According to DFT (PBEsol), a neutral vacant Ni site (site 3 of 3) in Al2ZnNi5 (Cmmm, orthorhombic) (pure-element reservoirs, 32-atom supercell) has an energy of formation of 1.61 eV.
According to r2SCAN meta-GGA, a neutral Sc vacancy (11-fold site) in Sc5Pd2As (Fmmm) (32-atom cell, from the pure elements) has an energy of formation of 2.24 eV.